crystal	symmetry	theory	wavelength (dip in reflectance) [nm]	reflectance (dip in reflectance) [%]
Mn2Co2Pd2GaAl	P-4m2	r2SCAN meta-GGA	440	40
CaIr2GeSi	I4mm	r2SCAN meta-GGA	430	32
Sr2ScPt3As4	P-4m2	r2SCAN meta-GGA	670	36
Sc2Zn6Si3	P-62m	r2SCAN meta-GGA	410	54
La2Au4Zn3Sn	P-4m2	r2SCAN meta-GGA	740	62
La2Au2In	P4/mbm	r2SCAN meta-GGA	410	41
LaPtIn	P-62m	r2SCAN meta-GGA	410	40
Ti2GeN	R-3m	r2SCAN meta-GGA	400	42